formula, system, method, remark, polarisation along the film normal at mid-thickness as a proportion of its bulk value [%]
short-circuited Ta(111)/wurtzite Al0.86Sc0.14N(0001)/Ta(111) capacitor, "8 cation planes thick, ordered alloy with zigzag chains of the rarer cation, bcc Ta strained to fit the film, abrupt single-domain model", r²SCAN+rVV10, not checked against measurements; an electrode reconstructed, 98